DFT results

Q: What does r²SCAN+SOC give for Au substituting for Pd (12-fold site) in PdNi2Ge2 (P1) (1 in 6) (remark: doubtful: it includes the strain energy of another functional's geometry)?
A: The substitution energy E_sub is 1.05 eV.

Task: estimate the BLYP result for a W atom occupying a Ca lattice site in CaY2Al9 intermetallic (R-3m) (sublattice concentration 1/4) (remark: doubtful: it includes the strain energy of another functional's geometry).
Answer: substitution energy E_sub 2.34 eV